First-principles data

| Compound | Symmetry | Case | Theory | Remark | Hopping barrier for (001) biaxial strain of +2% [eV] |
|---|---|---|---|---|---|
| α-Al$_{2}$O$_{3}$ | R-3c | K$_{i}$ migration, path: the lowest for long-range travel within one plane, charge +1 | r²SCAN | a rival form or path lies close; it may have changed its form; not checked against measurements | 3.041 |